Computed values

- sulvanite-type copper niobium selenide: DFT (r2SCAN) ΔHf -0.61 eV/atom
- Hf2O in P-31m: DFT (r2SCAN) mass per unit volume 13.53 g/cm³, decomposition energy ΔEd (compound minus competing phases) 34 meV atom⁻¹, crystal binding energy relative to isolated atoms 7.09 eV/atom, density of states at the Fermi level 0.23 per eV per atom
- Er2InH2 in I4/mmm: hybrid DFT (HSE06) ΔHf -0.73 eV/atom
- scheelite strontium tungstate: strained cells' levels (r2SCAN, without spin-orbit coupling) conduction-band deformation potential 0.8 eV
- Sc2V3O8 in Cmc21: DFT (r2SCAN) modulus of rigidity (G) 56 GPa, Young's modulus 153 GPa
- Y6Pt2C in P21/c, (10-2) surface: DFT (r2SCAN) workfunction 3.14 eV
- LaNiSi₂(111) slab in Cmcm, NM calculation: DFT (r2SCAN) workfunction 3.75 eV
- strontium yttrium oxide in Pnma: AMSET without the carriers' screening of phonons (r2SCAN's bands fitted to HSE06's, with spin-orbit coupling) relative contribution of polar optical phonons to electron scattering in the pure crystal at 900 K 100 %, best-to-worst-axis S²σ ratio at 900 K from AMSET, at the electron concentration that maximizes the best-axis S²σ 4.4, peak n-type thermoelectric power factor S²σ at 900 K along the most favorable axis, from AMSET 3.5 μW/(cm K²), electrical conductivity σ calculated with AMSET for 10¹⁹ cm⁻³ electron doping at 900 K 4 S/cm, electron mobility at n = 10¹⁹ cm⁻³ and 900 K (AMSET) 3 cm²/Vs
- NbO(PO4) in P4/n: DFT (r2SCAN) high-frequency relative permittivity 3.81, lowest zone-centre optical mode frequency 69 cm⁻¹, maximum zone-center phonon frequency with LO-TO splitting 1227 cm⁻¹
- HfV₂O₆ in Pbcn, element: O: harmonic phonons (r2SCAN+U, with PBEsol+U's Born charges) square root of the one-axis MSD of oxygen atoms at 0 K calculated with r²SCAN+U 0.0533 Å, square root of the one-axis MSD of oxygen atoms at 298 K calculated with r²SCAN+U 0.072 Å
- chalcopyrite zinc tin phosphide(101) slab: DFT (r2SCAN) surface energy 0.80 J/m²
- PdAu₂Pb₂ in R3̄m: DFT (r2SCAN) magnetic moment 0.00 μ_B/atom